Crystal & Space group & System & Method & Remark & Result \\
\hline
C15 ZrCo$_2$ & - & - & AM05 & - & electronic density of states near the Fermi level (within about 0.4 eV) 1.279 states/eV per atom \\
Cd3Hg2Se5 & R3m & (11-20) surface, 4.3 Å film & r2SCAN & - & electron affinity χ 3.92 eV \\
TaMo$_4$CN$_4$ & P3m1, #156 & neutral antisite Ta on the Mo sublattice (TaMo) (site 1 of 4), supercell size: 40 atoms & r²SCAN+D3(BJ) & - & electronic density of states near the Fermi level (within about 0.4 eV) 0.368 states/eV per atom \\
lutetium oxyselenide (Lu$_2$O$_2$Se) & P6$_3$/mmc, #194 & (11-20) surface, 7.4 Å slab & SCAN+rVV10 & doubtful: it includes the strain energy of another functional's geometry & specific surface energy 1.30 J/m^2 \\